compound & space group & method & result \\
\hline
Cr$_{2}$FeSrO$_{8}$ & C2/m, monoclinic & r²SCAN+U & electron density of states mass 4.1 m_e; effective density of conduction states at 300 K 2.1e+20 per cm³; distance to the next conduction band of its spin 0.13 eV; distance to the conduction bottom of the other spin 0.12 eV; hole mass 6.8 m_e; hole density of states mass 9.2 m_e \\
Sr$_{4}$As$_{3}$ & Pbam, orthorhombic & r²SCAN+rVV10 & shear modulus 24.7 GPa; Young's modulus 61.0 GPa; Poisson ratio 0.24; density 4.50 g/cm³; hydrostatic bulk modulus 38.2 GPa; universal anisotropy index 0.16 \\